DFT results

Task: estimate the MACE-MPA-0 (machine-learned potential) result for Sc2CoGa [Fm-3m, no. 225] (remark: not the ground state; without LO-TO splitting).
Answer: top zone-centre optical mode 210 cm⁻¹